With hybrid DFT (HSE06), we obtain for F_O-V_O in alpha-Al₂O₃ (No. 167) (N↑ − N↓ equivalent to 0 μB at q = -1 and 1 μB at q = -2) (remark: the same atoms are lower as another defect) a configuration coordinate displacement ΔQ for the -1/-2 transition of 1.89 amu^½ Å and a maximum displacement of any atom between the q = -1 and q = -2 geometries of 0.21 angstrom.
Calculations on the etch step (*N)SiF3 + HF(g) + H2O(g) → *NH + H2O(g) + SiF4(g) (HF breaking the last Si-N back bond, with H2O as the proton's relay; once the site has reacted with 2 HF) on β-Si₃N₄(0001) with a mixed termination of 6.0 NH and 6.0 F per nm² (cell area 1.50 nm²) with RPBE//r2SCAN+rVV10 (remark: r2SCAN+rVV10 missed its lab check on barriers) yield a reaction barrier measured from the adsorbed initial state of 1.40 eV, an energy of the transition state with respect to the infinitely separated reactants of 1.04 eV and a reverse activation energy relative to the adsorbed products of 2.29 eV.
With rev-vdW-DF2, we obtain for Ru(chd)(CO)3 adsorbed on Ru(10-15) precovered with 5.9 CO per nm² (1.69 nm² cell, chd: 1,3-cyclohexadiene) a sum of net atomic Bader charges over the adsorbate of -0.92 e, an adsorption-induced work function change of -0.76 eV and a wavenumber of the stiffest harmonic adsorbate mode of 3123 1/cm.
With r2SCAN molecular dynamics, we obtain for a recoiling W atom in WSe2 (2H polytype, bonded to 6 Se, 150-atom cell at 0 K, at r2SCAN+rVV10's lattice, kicked along [1 -0.71 -0.29 -0.73], 24° from pointing at a bonded neighbour, on a line that passes 1.0 Å from the Se atom 2.3 Å ahead) (remark: not checked against measurements) an excess energy of the relaxed damaged cell over the undamaged cell following a recoil of 27.1 eV of 8.57 eV, an excess energy of the relaxed damaged cell over the undamaged cell following a recoil of 29.7 eV of 8.58 eV, an excess energy of the relaxed damaged cell over the undamaged cell following a recoil of 32.6 eV of 15.26 eV and an excess energy of the relaxed damaged cell over the undamaged cell following a recoil of 35.7 eV of 14.26 eV.
With hybrid DFT (HSE06), we obtain for O_N-Ti_Al in AlN (charge -1, spin 3/2, about C1 symmetry, nucleus: Al with 4 N at 1.87 to 1.90 Å, 5.3 Å from the atom with the most spin) (remark: the isotropic part lacks core polarization) a smallest-magnitude principal component of A(²⁷Al) of 7.71 MHz, an aluminum-27 A-tensor principal value ranked second by magnitude of 7.82 MHz and an aluminum-27 A-tensor principal value with the largest magnitude of 9.30 MHz.
With vdW-DF2, we obtain for Ru(C5H4C2H5)2 adsorbed on a bare Ti(0001) slab (undissociated, 0.84 molecules/nm²) (remark: partly dissociated, with a bond stretched by over 18%; at best metastable, as a reacted form is lower in r2SCAN+rVV10) a shortest bond length between an Ru atom of the adsorbate and an Ti atom of the surface of 2.34 angstrom.
Calculations on an O atom (bonded to 4 Zn; 3.39 Å from the defect) at an O vacancy (charge 0; the missing O was bonded to 4 Zn; nearest metals Zn at 1.6 Å, Zn at 1.8 Å, Zn at 1.9 Å, Zn at 2.1 Å and Zn at 3.5 Å) in amorphous oxide of In and Zn in the atomic ratio 1:3 with DFT (r2SCAN) (remark: not checked against measurements; a learned potential made the glass; with the core hole its sign may differ) yield an O 1s BE shift (initial state only) vs. mean O BE of the defect-free film of -0.41 eV and a defect-induced initial-state shift in the O 1s binding energy of the same atom of -0.04 eV.
With ωB97M-V without VV10//ωB97X-D3(BJ), we obtain for gaseous MnCp(CO)(N2) (name: carbonyl(cyclopentadienyl)(dinitrogen)manganese) (remark: not checked against measurements; a ground state's spin is unsure) an α_iso (static, electronic) of 17.3 Å³.